First-principles data

tetragonal TaMoN [P4/nmm] by RPBE (remark: the lattice has imaginary phonons at 295 K in one or more functionals) -> lattice constant a 3.1065 Å, lattice constant c 7.8757 Å [observed: a = 3.081, c = 7.8 Å (Z phase, filled θ-CuTi type)]
aqueous-phase Si–O bond scission in the SiO2 cluster model Si(OSiH3)3-OH by HF in the presence of acetic acid, explicit solvation by 3 extra waters, 1 molar etchant in preassociated form, associative channel by LC-ωPBE-D3(BJ)/SMD//B3LYP-D4 (remark: this method missed its lab check; the change with temperature is unreliable) -> log10 of the Eyring rate per bond in s⁻¹ (80 °C, 1 mol/L of preassociated etchant) 2.4
Mo(110) (clean surface), MoO2Br2 adsorbed on a full inhibitor layer of aniline (bound by aniline → C6H6N* + ½ H2; 2.6 per nm²), 1.54 nm² slab cell, gas phase at 10 Pa by transition-state theory on r²SCAN+rVV10 (remark: not checked against measurements; the adsorbed precursor has a lower state, perhaps behind a barrier; the inhibitors move aside, over an unknown barrier; with estimated vibrations) -> log10 of the equilibrium fractional coverage by the intact molecule, ignoring reactions (400 °C) -4.5
SiCl4/CoSi2(111) (Si-terminated) by optB88-vdW//rev-vdW-DF2 (remark: the same calculation in rev-vdW-DF2 missed its lab check on binding energies) -> harmonic free energy of adsorption at 10 Pa (200 °C) 0.66 eV, harmonic free energy of adsorption at 10 Pa (300 °C) 0.89 eV, harmonic free energy of adsorption at 10 Pa (400 °C) 1.12 eV
missing O atom with H added, near the boundary of amorphous SiO2 on amorphous InGaZnO4 (model 2), 1.2 angstroms inside the InGaZnO4 (amorphous) from interface 1 by TASK (remark: one site in one model; shallow levels aren't counted; the passivant doesn't stay bonded at the defect; the defect moves or rebonds away from this site; its depth differs with its charge) -> stable charge with the Fermi level at the VBM of amorphous InGaZnO4 3 e, stable charge with the Fermi level at the CBM of amorphous InGaZnO4 1 e
gaseous InH3(CO), name: carbonyltrihydridoindium by ωB97M-V without VV10//ωB97X-D3(BJ) (remark: not checked against measurements) -> mean static electronic polarizability 8.24 Å³
diamond cubic Si [Fd-3m], carbon interstitial next to an oxygen interstitial, N↑ − N↓ equivalent to 1 μB at q = +1 and 0 μB at q = 0 by HISS (remark: such values missed their lab check) -> vertical emission energy if radiative (electron capture at charge +1) 0.71 eV, vertical photoionization energy (electron release from charge 0) 0.98 eV, vertical emission energy if radiative (hole capture at charge 0) 0.44 eV, vertical photoionization energy (hole release from charge +1) 0.71 eV
P42/nmc-phase Hf0.5Zr0.5O2 with 3.12% Al and 3.12% Y cation substitution, compensated by vacancies on 1.56% of the O sites, fully relaxed, single Hf15Zr15AlYO63 SQS by HSE06 on r²SCAN+rVV10 geometries (remark: not checked against measurements) -> highest filled level relative to the polar Pca21 phase's (aligned at the anions) -0.10 eV, lowest empty level relative to the polar Pca21 phase's (aligned at the anions) 0.36 eV